Calculations on RuNb4Ta4 (I4/mmm) with r2SCAN+rVV10 yield a modulus of rigidity (G) of 54 GPa and a Young's modulus E of 150 GPa.
Calculations on GaCu2BS4 (I-4) (temperature: 600, bands: hse06, carriers: holes, doping: 19) with AMSET without the carriers' screening of phonons (r2SCAN's bands fitted to HSE06's, with spin-orbit coupling) yield a μh (AMSET, 600 K) of 15 cm²/(V s), an AMSET-calculated p-type mobility at 600 K along the axis with the second-highest mobility of 14 cm²/(V s), a Fröhlich scattering fraction for holes in the impurity-free crystal at 600 K of 96 %, a 1/τ_POP (holes, pure crystal, 600 K) of 99.3 per ps, a μh (p = 10¹⁹ cm⁻³, 600 K, AMSET) of 10 cm²/(V s) and a σ (p = 10¹⁹ cm⁻³, 600 K, AMSET) of 16 S/cm.
With r²SCAN, we obtain for Mo9NiSi6 (I-42m) a magnetization M of 0.0 μB/atom.
With r²SCAN, we obtain for GaScO3 (P63cm) a formation energy from the elements of -3.0 eV atom⁻¹.
Calculations on BaSb2O6 (P-31m) with r2SCAN+rVV10 yield a B0 of 100 GPa.
With r²SCAN, we obtain for the (310) surface of Cu2Al (Cmcm) a workfunction of 4.5 eV.
Experiment gives MnRh2Ge (Fm-3m) a saturation moment per atom of 1.07 μB (L2_1). With r²SCAN, we obtain for Heusler MnRh2Ge (Fm-3m) a max. atomic moment of 3.87 μB, a μ0M of 1.06 T, a Fermi-level spin polarization magnitude of 83 % and an energy advantage of parallel spin alignment over the best alternative arrangement of 145 meV per magnetic atom.
With r²SCAN, we obtain for gadolinium ruthenate (Gd2Ru2O7) (Fd-3m) a mean atomic volume of 12 A^3/atom.
With Boltzmann equation in the hybrid HSE06, we obtain for EuGd2Te4 (P2/m) (remark: without scattering by spins) a HSE06 anisotropy ratio (max/min) of the lattice thermal conductivity at 300 K of 1.74, a κL along the lowest-κL direction (HSE06, 300 K) of 1.72 W/mK and an average κL at 300 K (HSE06, BTE) of 2.47 W/mK.
With Boltzmann equation in r2SCAN, we obtain for Sn2Na2Se5 (Pbca) a mean relative spectral width of the phonon modes at 300 K from Boltzmann transport theory at the r²SCAN level of 9.04 %.
Calculations on Na3Ag3W2O6F6 (R-3) with HSE yield a calculated Eg (direct) of 4.31 eV and a calculated band gap with SOC of 3.97 eV.
Calculations on a (10-12)-oriented surface of Ta2GeC (P63/mmc) with r²SCAN yield a surface energy per unit area of 2.3 J/m².